1. monoclinic Ga2O3, Mg replacing Ga adjacent to Be replacing Ga: PBE0 (remark: the host may rearrange around Be_Ga–Mg_Ga(+1)) E_bind for (Be_Ga–Mg_Ga) (q = +1) from Be_Ga (q = +1) + Mg_Ga (q = 0) (energy released on pairing) 0.73 eV
2. monoclinic HfO2 (P21/c), S on O's site next to interstitial Li: DFT-r2SCAN (remark: some electrons of S_O–Li_i(0) may be the host's own; a level of S_O–Li_i may be missing) trap level Et − Ev (+1/0) 4.42 eV
3. epsilon-GaSe, Cl replacing Se, 2g site at (0, 0, 0.35): r²SCAN+rVV10 with HSE06 band edges zero-phonon line for hole capture in charge state 0 1.12 eV, E_rel (h⁺ capture at q = 0) 0.66 eV, mean phonon energy ħω for hole capture at q = 0 15 meV, lower limit of the Huang-Rhys parameter for hole capture at q = 0 44.8, classical barrier for nonradiative hole capture in charge state 0 0.08 eV, emission peak energy for radiative hole capture in charge state 0 0.46 eV
4. triclinic V2Sr2O7, (001) surface plane, top layer O, then O and SrO2, from the bulk band edges: DFT-HSE06 ionization energy 7.7 eV
5. BiAl2Sb (I-42d), Sb-on-Bi antisite, under the most favorable growth conditions for the defect: r²SCAN+rVV10 with HSE06 band edges (remark: Its formation energy is below zero at every Fermi level, so either the crystal takes up this defect in bulk, or a competing phase that would limit it isn't listed) defect formation energy ΔHD,q (q = 0, EF = EV) -0.21 eV
6. ZnAuSc2 (P4/mmm), (100) surface plane, top layer ScZn, then ScAu: DFT-r2SCAN work function 3.9 eV
7. In2ZnS4 (R3m): r²SCAN+rVV10 monolayer strain on release from the crystal 0.0 %, repeat distance per layer in the bulk 12.22 Å, shortest interlayer contact distance d_min 3.37 Å
8. V2Cu5O10 (P2_1/c), (10-2) surface plane, top layer Cu, then O, from the bulk band edges: DFT-r2SCAN CBM depth below vacuum 5.4 eV
9. YGe2 (Cmcm), (111) surface plane, top layer half a plane of Ge, then Ge: DFT-r2SCAN scalar surface stress ½ Tr f (positive if tensile) 1.1 N/m
10. Tl2HfSe3 (P21/m), Se vacancy, site 2e at 0.13 0.25 0.69: r²SCAN+rVV10 with HSE06 band edges (remark: further charges may be stable) trap level Et − Ev (+2/+1) 0.45 eV, trap depth Ec − Et (+2/+1) 0.57 eV
11. Cs3YP2O8 (P2_1), N replacing O, crystallographic site 2a located at 0.48, 0.8, 0.21: DFT-HSE06 trap level Et − Ev (+1/0) 1.39 eV, trap depth Ec − Et (+1/0) 4.87 eV, trap level Et − Ev (0/-1) 2.89 eV, trap depth Ec − Et (0/-1) 3.36 eV
12. Mg2AsN3 (Cmc2_1), neutral Mg monovacancy, Mg-rich chemical potentials: DFT-r2SCAN change in net magnetisation 0.0 μB